We ran DFT-HSE06 on MgZn2BeO4 (Pmn21) (temperature: 300) and found that its lattice thermal conductivity along c at 300 K by the Boltzmann equation in HSE06 is 23.13 W/(m K).

When CaO3 (Aea2, no. 41) (temperature: 300) is calculated with DFT-HSE06, the lattice thermal conductivity along c at 300 K by the Boltzmann equation in HSE06 is 3.08 W/(m K).

We ran DFT-HSE06 on Ba3In2O6 (I4/mmm, no. 139) (temperature: 300) and found that its lattice thermal conductivity along c at 300 K by the Boltzmann equation in HSE06 is 1.48 W/(m K).

When B3 BeTe (temperature: 300) is calculated with DFT-HSE06, the lattice thermal conductivity along c at 300 K by the Boltzmann equation in HSE06 is 87.22 W/(m K).

We ran DFT-HSE06 on CdAlBiTe (Pmn21, no. 31) (temperature: 300) and found that its lattice thermal conductivity along c at 300 K by the Boltzmann equation in HSE06 is 4.95 W/(m K).

We ran DFT-HSE06 on La2ZrS5 (Pnma) (temperature: 300) and found that its lattice thermal conductivity along c at 300 K by the Boltzmann equation in HSE06 is 2.21 W/(m K).

When CaTi2O5 (Pmmn) (temperature: 300) is calculated with DFT-HSE06, the lattice thermal conductivity along c at 300 K by the Boltzmann equation in HSE06 is 3.46 W/(m K).

When Cu2SiTe2S (Cmc21, no. 36) (temperature: 300) is calculated with DFT-HSE06, the lattice thermal conductivity along c at 300 K by the Boltzmann equation in HSE06 is 4.26 W/(m K).

We ran DFT-HSE06 on Lu2UO6 (Immm, no. 71) (temperature: 300) and found that its lattice thermal conductivity along c at 300 K by the Boltzmann equation in HSE06 is 6.50 W/(m K).

We ran DFT-HSE06 on SrMg2Ga2N4 (P4/m) (temperature: 300) and found that its lattice thermal conductivity along c at 300 K by the Boltzmann equation in HSE06 is 12.86 W/(m K) and its rise in the lattice thermal conductivity in HSE06 at 300 K with one isotope of each element is 2.04 %.

When chalcopyrite AgAlS2 (I-42d) (temperature: 300) is calculated with HSE06+D3, the lattice thermal conductivity along c at 300 K by the Boltzmann equation in HSE06 is 1.21 W/(m K).

We ran DFT-HSE06 on Ca3WO6 (P21/c, no. 14) (temperature: 300) and found that its lattice thermal conductivity along c at 300 K by the Boltzmann equation in HSE06 is 2.31 W/(m K).

We ran DFT-HSE06 on ScGaO3 (C2/m, no. 12) (temperature: 300) and found that its lattice thermal conductivity along c at 300 K by the Boltzmann equation in HSE06 is 19.14 W/(m K).

We ran DFT-HSE06 on Mg3WN4 (Pmn21) (temperature: 300) and found that its lattice thermal conductivity along c at 300 K by the Boltzmann equation in HSE06 is 39.21 W/(m K).

When Ga3O3N (R-3m, no. 166) (temperature: 300) is calculated with DFT-HSE06, the lattice thermal conductivity along c at 300 K by the Boltzmann equation in HSE06 is 14.49 W/(m K).

We ran DFT-HSE06 on Ca2ScSbO6 (P21/c, no. 14) (temperature: 300) and found that its lattice thermal conductivity along c at 300 K by the Boltzmann equation in HSE06 is 6.87 W/(m K).